DFT results

formula	symmetry	case	functional	remark	result
monoclinic RhSbO<sub>4</sub> (010) surface	P2<sub>1</sub>/c	film thickness 9.2 Å	DFT (r2SCAN)	-	electron affinity 5.74 eV
monoclinic Ca<sub>3</sub>Sn<sub>5</sub>GeP<sub>6</sub>	Cm	-	rev-vdW-DF2	-	reflectance at 589 nm 46.86 %; refractive index at 589 nm 4.835; extinction coefficient at 589 nm 1.532; refractive index at 193 nm 0.607; extinction coefficient at 193 nm 2.006
K2NaGaI4	P2/m	Se substituting for I (next to 2 Ga, 3 K and 1 Na), 25% Se	DFT (PBEsol)	doubtful	net spin moment of the cell 0.200 μB; largest spin moment on one atom 0.063 μB
Nb3Rh	Fm-3m	neutral Nb-on-Rh antisite, 32-atom cell	r²SCAN+SOC	-	density of states within about 0.4 eV of the Fermi level 0.675 states/eV per atom
Cd4ZnSeTe4	Cm	neutral Cd vacancy (site 3 of 4), 30-atom cell	DFT (PBEsol)	-	theoretical widest gap near the Fermi level 0.666 eV; theoretical gap between filled and empty levels 0.000 eV
tetragonal MoRh<sub>3</sub>Zn<sub>2</sub> (110) surface	P4/mmm	film thickness 8.0 Å	DFT (r2SCAN)	-	work function 4.76 eV
PdCo2Ge2	P4/mbm	(100) surface, 6.8 Å film	DFT (PBEsol)	-	work function 4.88 eV
α-arsenic tritelluride	-	B<sub>Te</sub> center (site 3 of 3), 1 of 18 replaced	DFT-LDA	-	theoretical gap between filled and empty levels 0.000 eV